r2SCAN+rVV10 gives As3 O1 Sr3 Ta1 (space group #62) a phonon free energy at 50 K of 32 meV/atom, a phonon free energy at 100 K of 27 meV/atom, a phonon free energy at 200 K of 5 meV/atom, a phonon free energy at 298 K of -27 meV/atom, a phonon free energy at 600 K of -168 meV/atom and a phonon free energy at 1000 K of -413 meV/atom.
r2SCAN+U predicts that Ni3PtO2(BO3)2 (space group C2/m) has a phonon free energy at 50 K of 91 meV/atom, a phonon free energy at 100 K of 90 meV/atom, a phonon free energy at 200 K of 84 meV/atom, a phonon free energy at 298 K of 72 meV/atom, a phonon free energy at 600 K of 4 meV/atom and a phonon free energy at 1000 K of -139 meV/atom.
r²SCAN predicts that Cu3 O12 Sr1 Ti4 (space group #204) has a phonon free energy at 50 K of 65 meV/atom, a phonon free energy at 100 K of 64 meV/atom, a phonon free energy at 200 K of 56 meV/atom, a phonon free energy at 298 K of 41 meV/atom, a phonon free energy at 600 K of -41 meV/atom and a phonon free energy at 1000 K of -207 meV/atom.
r2SCAN+U gives Ga2 Mn1 O8 Te1 (space group #65) a phonon free energy at 50 K of 77 meV/atom, a phonon free energy at 100 K of 77 meV/atom, a phonon free energy at 200 K of 70 meV/atom, a phonon free energy at 298 K of 58 meV/atom, a phonon free energy at 600 K of -15 meV/atom and a phonon free energy at 1000 K of -165 meV/atom.
r2SCAN+U gives Fe1 Na1 O2 (space group #33) a phonon free energy at 50 K of 61 meV/atom, a phonon free energy at 100 K of 59 meV/atom, a phonon free energy at 200 K of 49 meV/atom, a phonon free energy at 298 K of 31 meV/atom, a phonon free energy at 600 K of -62 meV/atom and a phonon free energy at 1000 K of -241 meV/atom.
r²SCAN predicts that Rh2Si (space group Pnma) has a phonon free energy at 50 K of 39 meV/atom, a phonon free energy at 100 K of 37 meV/atom, a phonon free energy at 200 K of 22 meV/atom, a phonon free energy at 298 K of -2 meV/atom, a phonon free energy at 600 K of -119 meV/atom and a phonon free energy at 1000 K of -332 meV/atom.
r2SCAN+U predicts that LaCu3Co4O12 (space group Im-3) has a phonon free energy at 50 K of 77 meV/atom, a phonon free energy at 100 K of 76 meV/atom, a phonon free energy at 200 K of 71 meV/atom, a phonon free energy at 298 K of 59 meV/atom, a phonon free energy at 600 K of -12 meV/atom and a phonon free energy at 1000 K of -159 meV/atom.
r2SCAN+rVV10 predicts that Br7 S1 Ta3 (space group #8) has a phonon free energy at 50 K of 29 meV/atom, a phonon free energy at 100 K of 25 meV/atom, a phonon free energy at 200 K of 4 meV/atom, a phonon free energy at 298 K of -28 meV/atom, a phonon free energy at 600 K of -169 meV/atom and a phonon free energy at 1000 K of -415 meV/atom.